1. CNSc3Sn [P-3m1], S replacing N, 1 in 6: DFT (PBEsol) D(E) averaged from about 0.4 eV below to about 0.4 eV above E_F 0.354 states/eV per atom
2. As3GeTe3Y8 [R-3m], neutral H at an interstitial site, 30-atom cell, from the pure elements: DFT (r2SCAN) E_form -0.6 eV
3. WMoS3Te [R3m], neutral Mo interstitial, 24-atom cell, from the pure elements: optB88-vdW E_form 3.6 eV
4. S4SnTi (001) surface [P21/c], 9.1 Å film: HISS CBM depth below vacuum 5.0 eV
5. Ba5SnS6 [C2/m]: DFT (r2SCAN) (remark: doubtful) direction-averaged hole mass m_h (harmonic mean) 1.710 m0
6. RuSn [Pm-3m], neutral missing Sn atom, 32-atom cell, Sn-rich: MS-PBEl (remark: doubtful: it includes the strain energy of another functional's geometry) E_form 1.6 eV
7. K2HfH6 [P-62m], (10-10) surface, 16.3 Å film: DFT (PBEsol) surface formation energy 0.4 J/m2
8. Sc2Zn (100) surface [I4/mmm], 6.5 Å film: DFT (LDA) D(E) averaged from about 0.2 eV below to about 0.2 eV above E_F 1.342 states/eV per atom
9. Ag5Al3 [P-4m2], neutral B at an interstitial site, 32-atom cell, Ag-rich: DFT (r2SCAN) E_form 2.7 eV
10. O4PtSn (010) surface [Cmmm], 13.2 Å film: DFT (r2SCAN) (remark: doubtful) workfunction 6.3 eV
11. PdTa2Te6 [C2/m], neutral missing Ta atom, 27-atom cell: hybrid DFT (HSE06) D(E) averaged from about 0.4 eV below to about 0.4 eV above E_F 0.297 states/eV per atom
12. wurtzite-stannite Cu2ZnGeS4 [Pmn21], Ag substituting for Cu, 1 in 8: hybrid DFT (HSE06) substitution energy 0.6 eV
13. CaHfSb2 [R-3m]: PET-OMat-S (machine-learned potential) cell volume per atom 28 Å3/atom
14. LiLa2FeO6 [R-3], Pb substituting for Fe, 1 in 4: TASK (remark: not the ground state) calculated largest spacing between adjacent energy levels near the Fermi level 1.419 eV, calculated energy gap between occupied and unoccupied states 0.000 eV
15. 2H-copper aluminum oxide (10-10) surface [P63/mmc], 4.9 Å film: DFT (PBEsol) calculated energy band gap 1.5 eV
16. Cl2O2Pb2Sr [C2/m]: r²SCAN+rVV10 calculated energy band gap 2.8 eV
17. Zn7S4Se3 [R3]: DD-RSH-CAM calculated largest spacing between adjacent energy levels near the Fermi level 3.409 eV, calculated energy gap between occupied and unoccupied states 3.409 eV
18. Co4Ni5 [I4/mmm]: hybrid DFT (HSE06) (remark: doubtful: it includes the strain energy of another functional's geometry) enthalpy of formation -0.1 eV per atom
19. zinc-blende cadmium telluride, Si replacing Te, 1 in 16: DD-r²SCANH (remark: doubtful: the k-mesh, or the interpolation on it, may be too coarse) calculated largest spacing between adjacent energy levels near the Fermi level 0.886 eV, total spin moment m_s of the cell 2 Bohr magnetons, maximum spin magnetic moment on a single atom 0.275 Bohr magnetons; vs experimental value: undoped CdTe (zincblende, F-43m): band gap 1.56 eV (300 K)
20. Pd2S3 [Pmmn], two-dimensional crystal, 1 layer: DFT (r2SCAN) (remark: doubtful: it includes the strain energy of another functional's geometry) enthalpy of formation -0.3 eV per atom
21. Al4Cu2Ni3Pt [P3m1]: DFT (r2SCAN) cell volume per atom 14 Å3/atom
22. BiInMg2 (100) surface [Pmmn], 13.3 Å film: hybrid DFT (HSE06) (remark: doubtful: it includes the strain energy of another functional's geometry) surface formation energy 0.3 J/m2
23. BiPd4Pt [C2/m]: rev-vdW-DF2 (remark: doubtful: it includes the strain energy of another functional's geometry) enthalpy of formation -0.1 eV per atom
24. Mo8TaW2 (001) surface [C2/m], 5.9 Å film: hybrid DFT (HSE06) D(E) averaged from about 0.2 eV below to about 0.2 eV above E_F 0.768 states/eV per atom